DFT results

| formula | space group | case | theory | substitution energy [eV] |
|---|---|---|---|---|
| Sn4MnMg | Fmmm | substitutional iron on the manganese site (Fe_Mn), 1 in 4 | SevenNet-l3i5 (machine-learned potential) | -0.20 |